DFT results

Calculations on the (110) surface of AuAgIn (#107) (slab thickness = 15.2 Å) with optB86b-vdW (remark: doubtful: it includes the strain energy of another functional's geometry) yield a surface energy of 0.66 J/m².
Calculations on Sb_Se in Cd6SSe2Te3 (#25) (1 out of 4) with DFT (r2SCAN) (remark: doubtful: the moment doesn't fit the electron count, so bands are partly filled on this k-mesh) yield a net spin moment of the cell of 0.778 μB and a largest spin moment on one atom of 0.241 μB.
Calculations on K2TlCl3 (#71) with hybrid DFT (HSE06) yield a lattice constant a of 4.523 Å, a lattice constant b of 6.399 Å, a lattice constant c of 13.61 Å, a density of 3.279 g/cm³, a mean distance to the nearest neighbour of 3.175 Å and a mean distance from Tl to its 6 nearest neighbours of 3.236 Å.
With r2SCAN+SOC, we obtain for neutral Va_Pt (next to 2 Si) in Y2Pt5Si2 (#123) (36-atom supercell) a density of states within about 0.4 eV of the Fermi level of 0.362 states/eV per atom.